First-principles data

PET-MAD-S 1.6 (machine-learned potential) gives SnHg3S4 in P-43m a volume of 28.0 Å³/atom.
PET-OMAD-S (machine-learned potential) gives GaAl2Sb3 in #20 a shear modulus (Hill average) of 28.55 GPa, a Young's modulus (Hill average) of 71.39 GPa, a Poisson's ratio (Hill average) of 0.250, a Vickers hardness (empirical estimate) of 4.311 GPa, a longitudinal speed of sound in a polycrystal of 4.281 km/s and a transverse speed of sound in a polycrystal of 2.470 km/s.